According to r2SCAN, an O atom (bonded to 1 In and 2 Ga; 3.33 Å from the defect) at an O vacancy with one H 2.7 Å away (charge -1; as H on metal; the missing O was bonded to 2 In and 1 Zn; the metals nearest to the vacant site are Zn at 1.7 Å, In at 1.7 Å, In at 2.3 Å, Zn at 3.2 Å and In at 3.3 Å) in amorphous InGaZnO4 of low density (5.53 g/cm³) (remark: not checked against measurements; a learned potential made the glass; metals trap two of the electrons, and in HSE06 such forms are almost never as stable as charge +1; without the cell's charged background, about 0.2 eV higher per unit of positive charge; with the core hole its sign may differ) has an O 1s binding energy shift in the initial-state approximation, relative to the O mean in the pristine film of 0.04 eV and an initial-state contribution to the O 1s binding energy shift, referenced to the same atom with no defect present of -0.47 eV. According to r2SCAN+rVV10, a single In adatom on bare α-quartz SiO2(0001), closed by siloxane bridges (remark: this method missed its lab check on metal adatoms) has a ΔE_ads from the free atom (negative = exothermic) of -0.289 eV. At the rev-vdW-DF2 level, Sc substituting for one Cu atom in the first layer of the Cu(111) surface shows a vertical position of Sc above the clean surface's outermost atoms of 0.53 angstrom, an off-site displacement of Sc of 0.53 angstrom, a Sc–Cu nearest-neighbour distance of 2.64 angstrom, an atoms-in-molecules (AIM) charge of scandium of 1.38 e and a maximum relaxation distance of any host atom of 0.05 angstrom. According to HSE06, interstitial O near the interface of SiO2 on the polar faces of 4H-SiC (model 3) (0.3 Å into the 4H-SiC from interface 1, the Si face, (0001), of 4H-SiC against SiO2, bonded to 2 Si at charge 0, bonded to 2 Si at charge -2) (remark: one site in one model; the defect moves or rebonds away from this site; its depth differs with its charge; this method missed its lab check) has an ε(0/-2) − E_VBM, 4H-SiC of 1.61 eV, an energy of the 4H-SiC CBM above the 0/-2 transition level of 1.52 eV, a (0/-2) charge transition level above the VBM of amorphous SiO₂ of 4.22 eV and a separation between the amorphous SiO₂ conduction-band edge and the 0/-2 trap level, EC − Et of 3.25 eV.